First-principles data

With r2SCAN, we obtain for SrAg5Sn2 (#71) a real part of the relative permittivity at 633 nm of -7.2 and an ε_2 at 633 nm of 14.

Calculations on LaYRh6B4 (#47) with r2SCAN yield a real part of the relative permittivity at 633 nm of -2.2 and an ε_2 at 633 nm of 17.

Calculations on Ac3SiSe2 (#71) with r2SCAN+rVV10 yield a real part of the relative permittivity at 633 nm of 4.0 and an ε_2 at 633 nm of 5.1.

Calculations on PtAuZn6 (C2/m) with r2SCAN yield a real part of the relative permittivity at 633 nm of -19 and an ε_2 at 633 nm of 21.

Calculations on La2RhPd3Sb4 (#115) with r2SCAN yield a real part of the relative permittivity at 633 nm of 0.77 and an ε_2 at 633 nm of 17.

With r2SCAN, we obtain for MoCo3Al2 (#123) a real part of the relative permittivity at 633 nm of 2.4 and an ε_2 at 633 nm of 21.

Calculations on SnSbSe4 (#12) with r2SCAN+rVV10 yield a real part of the relative permittivity at 633 nm of 10 and an ε_2 at 633 nm of 3.6.

With r2SCAN, we obtain for SrCa2Si6 (#12) a real part of the relative permittivity at 633 nm of 14 and an ε_2 at 633 nm of 14.